Calculated properties

We ran r2SCAN on the (0001) surface of Li2Sc3P3S (R3m) and found that its specific surface energy is 0.45 J m-2.
When the (01-12) surface of Li2Sc3AsS4 (R-3m) is calculated with r2SCAN (remark: perhaps lowered by a distortion), the specific surface energy is 0.65 J m-2.
We ran r2SCAN on the (111) cubic Mg3Fe12Ni8B6 surface (Fm-3m) and found that its specific surface energy is 2.16 J m-2.
We ran r2SCAN on the (110) tetragonal Ta4C3 surface (P4_122) and found that its specific surface energy is 2.12 J m-2.